Calculated properties

Compound, Symmetry, Theory, Remark, Result
NbRuAs, "F-43m, cubic", r2SCAN, -, hydrostatic pressure coefficient of the energy gap -6.5 meV/GPa; calculated band gap volume deformation potential 1.29 eV; bulk modulus 198 GPa
Nb(S2)(P2S6), Cmce, r2SCAN+rVV10, -, hydrostatic pressure coefficient of the energy gap -29.3 meV/GPa; calculated band gap volume deformation potential 0.30 eV; calculated V(∂Eg^dir/∂V) 0.25 eV; bulk modulus 10.2 GPa
Dy2SnS5, "Pbam, orthorhombic", r2SCAN, 4f levels left out, hydrostatic pressure coefficient of the energy gap 10.8 meV/GPa; calculated band gap volume deformation potential -0.92 eV; calculated V(∂Eg^dir/∂V) -1.21 eV; bulk modulus 85.0 GPa
Ba4SnAs4, "P42/nmc, tetragonal", r2SCAN+rVV10, -, hydrostatic pressure coefficient of the energy gap -23.3 meV/GPa; calculated band gap volume deformation potential 0.93 eV; calculated V(∂Eg^dir/∂V) 0.93 eV; bulk modulus 39.6 GPa